clean Co(0001), reacted MoO2Cl2 (split into ClMoO2 (on Co) and Cl (on Co)), areal coverage of 1.19 per square nanometer; r2SCAN on r2SCAN+rVV10 geometries (remark: other products may be lower); Φ (with adsorbate) 5.17 eV
the reaction C2H4* → 2 CH2* on Si-terminated hexagonal MoSi2(10-11); optB88-vdW//rev-vdW-DF2 (remark: not checked against measurements); ΔE_r (each adsorbed species calculated separately) -0.15 eV
wz-GaN with a cation-site Sc concentration of 12.5%, single-domain, fully relaxed Ga42Sc6N48 supercell, one special quasi-random structure; LDA (remark: not checked against measurements); stress-form piezoelectric constant (e33) 1.11 C/m²; stress-form piezoelectric constant (e31) -0.51 C/m²; stress-form piezoelectric constant (e15) -0.31 C/m²; e31,eff of a substrate-clamped thin film -0.89 C/m²
unsupported (111) nanosheet of 5 cation layers taken from the cubic P-43m polymorph of ZrO2, 4 H2O(ads) per side per cell, cell area 45 Å²; r2SCAN+rVV10 (remark: not checked against measurements; the film left that phase as it relaxed, and what it became depends on the search); surface excess stress per side of the slab, parallel to the 7.22 Å cell axis (negative if compressive) -1.39 N/m; excess in-plane normal force per unit width per face perpendicular to the 7.22 Å cell edge (positive in tension) -0.28 N/m; absolute excess shear stress per surface along the 7.22 Å lattice vector 0.02 N/m
Ge4Se3S (P-1), Zr on Ge's site, an ordered alloy, on the 2i site with 1 S + 2 Se neighbours at a mean 2.53 Å; r2SCAN+rVV10 with HSE06 band edges (remark: a lower state may be missing); ZPL energy for electron capture by the +2 charge state 0.90 eV; Franck–Condon shift for electron capture at charge +2 0.17 eV; mean phonon energy of the q → q − 1 electron-capture transition with q = +2 19 meV; lower bound on the Huang–Rhys factor S for electron capture in charge state +2 8.9; classical energy barrier to non-radiative electron capture by the defect in charge state +2 0.75 eV; PL band width W(300 K) for electron capture by the +2 state 0.23 eV
a-InGaZnO4 at a low density of 5.24 g/cm³, Ga atom (bonded to 4 O; 3.76 Å from the defect) at interstitial H (charge -1; as H on metal; nearest metals In at 1.8 Å, In at 1.9 Å, Zn at 2.8 Å, Zn at 3.0 Å and Zn at 3.3 Å); HSE06 on r2SCAN geometries (remark: such values missed their lab check; a learned potential made the glass; usually not the lowest form at this charge; includes a lasting rearrangement of the glass); ⁷¹Ga quadrupolar coupling constant C_Q 17.8 MHz
HfSiO4 (hafnium(IV) silicate) (I41/amd), V(Si) center, total spin moment of 2 μB in the 0 charge state and 1 μB in the -1 charge state; DD-r2SCAN (remark: the same atoms are lower as another defect; such barriers missed their lab check, and real ones can be far lower); Marcus barrier for hole capture in charge state -1 0.33 eV
bond cleavage in gaseous CoCl2Br⁻ yielding CoCl2⁻ and a neutral Br atom; ωB97M-V//ωB97X-D3(BJ) (remark: not checked against measurements); dissociation energy (T = 0 K) 3.08 eV